Simulation summary

## SrNaInHg (P4/nmm), 1 + 1 superlattice
DFT-LDA results
density of states within about 0.4 eV of the Fermi level: 0.635 states/eV per atom

## Br1 C1 Ga1, 2D slab, bilayer, parallel stacking, Br over Br
PBE+D3(BJ) results
binding energy of the two layers: 0.220 J/m²

## Bi1 Cd2 Cl1 (P-6m2)
DFT (PBE) results
remark: doubtful
density of states within about 0.4 eV of the Fermi level: 0.246 states/eV per atom

## Bi2 Fe1 O6 Sc1 (R3), superlattice with a 1 + 1 repeat
HSE06 hybrid DFT results
largest spin moment on one atom: 4.202 μB

## S2 W1, 2D slab
PBE+D3(BJ) results
lattice constant a: 3.159 Å
mean distance to the nearest neighbour: 2.411 Å
height between the outermost atoms: 3.153 Å

## Mo2 Nb1 S8 Ta1 (Pm), superlattice with a 2 + 2 repeat
r²SCAN+D3(BJ) results
mean distance from Nb to its 6 nearest neighbours: 2.451 Å
mean distance from Ta to its 6 nearest neighbours: 2.445 Å

## Ge1 Si1 Sn2 (P2/c), superlattice with a 2 + 2 repeat
SCAN results
remark: doubtful: it includes the strain energy of another functional's geometry
energy of formation: 0.2 eV per atom

## Al2 Nb1 Ru4 Ti1 (P4/mmm), superlattice with a 1 + 1 repeat
revPBE results
calculated band gap: 0.0 eV

## In1 Sb1 Se2 Te1, 2D slab, double layer, no relative rotation, tellurium above deeper-lying selenium
HSE06 hybrid DFT results
remark: doubtful: the step to a band edge, which was taken from another method's bands, may not hold here
calculated smallest direct gap: 0.766 eV

## KLaRu2O6 (P4/mmm)
MS2 results
remark: doubtful
net moment: 0.3 μB per atom

## Al1 Ga1 In2 S1 Se3 (P3m1), superlattice with a 1 + 1 repeat
rVV10 results
hole mass (harmonic mean over directions): 0.197 m_e

## Ni2 Pt1 Ru1 Si4 (Pm)
DFT-LDA results
density of states within about 0.4 eV of the Fermi level: 0.316 states/eV per atom